At the DFT-PBEsol level, tetragonal YCuOSe (P4/nmm, No. 129) shows a computed band gap E_g of 1.33 eV. In experiments on it, the optical gap is 2.58 eV (tetragonal, powder, direct, diffuse reflection).
At the hybrid DFT (HSE06) level, tetragonal Pd3Au (I4/mmm, No. 139) (P = 2 GPa) shows a lowest optical phonon frequency at Γ (imaginary shown as negative) of 120.6 cm-1.